DFT results

an O vacancy with added N near the interface of Al2O3 on Al0.25Ga0.75N(0001), 0.8 Å into the amorphous Al2O3 from interface 1, the Ga face, (0001), of Al0.25Ga0.75N against Al2O3
functional: hybrid DFT (HSE06)
remark: one site in one model; not checked against measurements
binding energy of N relative to a free N atom (positive if bound), charge state +1 before and after binding: 4.09 eV
binding energy of N relative to a free N atom (positive if bound), charge state 0 before and after binding: 5.07 eV
N binding energy E_b (free-atom reference, positive if bound, E_F at the Al0.25Ga0.75N CBM): 6.34 eV

bare TiN(100), N atom (in C9H24N3Zr; bonded to 2 C and Zr, and to Ti of the surface; one of 2 alike) of the adsorbed product of the step Zr(NEtMe)4 → Zr(NEtMe)3* + NEtMe*, coverage 0.86 per nm²
functional: PBEsol ΔSCF on r2SCAN+rVV10 geometries
remark: not checked against measurements; the product may have lower forms; the hole is probably overscreened in this small cell
core-level N 1s binding-energy shift (relative to N bonded to 2 C and Zr in gaseous Zr(NEtMe)4, after adding the adsorbate-free surface's work function): -0.80 eV

HCHO* → CH2* + O* step on the (111) facet of Ir precovered with 1.9 hfac per nm², 1.61 nm² cell, hfac: hexafluoroacetylacetonate
functional: rev-vdW-DF2
length of the breaking C-O bond in the transition state: 2.25 Å
imaginary frequency of the transition state (magnitude, rigid slab): 309 cm-1
net charge on the adsorbate at the saddle point (Bader partitioning): -0.62 e
zero-point vibrational energy correction to the forward reaction barrier: -0.10 eV

MoO2Br2(ads) → MoO2Br(ads) + Br(ads) on Mo(321) at an O precoverage of 10.8 nm⁻², 1.11 nm² cell
functional: RPBE//rev-vdW-DF2
remark: the layer rearranges into a higher form than its reference, and a lower one may exist; the clean surface's value is doubtful
change in apparent activation energy relative to the clean surface, both measured from the gas phase: 3.56 eV